Simulation summary

V_O–2H complex in low-density a-InGaZnO4 (4.75 g/cm³) was studied in HSE06 (relaxed in HSE06) (remark: a learned potential made the glass; not checked against measurements; a larger cell would probably lower r2SCAN's barrier at some sites), where its site-to-site standard deviation of the lowest single-hop barrier from two metal-bound H atoms to one metal-bound H and a hydroxyl group in charge state 0 equals 0.39 eV.
interstitial H in non-crystalline In-La oxide of metal ratio In:La = 5:1 was studied in DD-PBE0 (remark: a learned potential made the glass; not checked against measurements), where its σ(E_m,min) over sites, proton hop to another O, q = +1 equals 0.31 eV and its standard deviation over sites of the lowest single-hop migration barrier for H moving between metal atoms, charge state -1 equals 0.19 eV.
Within HSE, the Cl dopant at the O site of amorphous In-Zn-O with cation ratio In:Zn = 1:2 (remark: a learned potential made the glass; not checked against measurements; a lower hop is often missed; one hop doesn't show how mobile it is) is found to have a σ_site of the lowest single-jump barrier for Cl migration, charge +1 of 0.74 eV.
oxygen interstitial (O_i) in a-In-Ga-Zn-O with In:Ga:Zn = 1:1:4 was studied in HSE06 (relaxed in HSE06) (remark: a learned potential made the glass; not checked against measurements; it may sooner change its charge at some sites; a lower hop is often missed), where its standard deviation over sites of the lowest single-hop barrier (charge -2, the spare oxide ion moves on) equals 0.23 eV.